{"formula": "amorphous InGaZnO4 with 6.9 OH/nm²", "case": "band of the Ga-O stretch of O bonded to three Ga and Zn (mixed with the Zn-O stretch of O bonded to three Ga and Zn; one mode per cell) at the reacting site before the step O-GaMe2* + H2O → O-GaMe(OH)* + CH4 (earlier: GaMe3 binds at O-H and loses Me as CH4), 1.2 nm² surface cell", "xc": "GGA-PBEsol", "remark": "not checked against measurements; one small patch, and a learned potential made the glass; noisy force constants; less sure, as it couples to atoms that were held", "infrared intensity (per cell, field normal to the surface) [km/mol]": 0.3}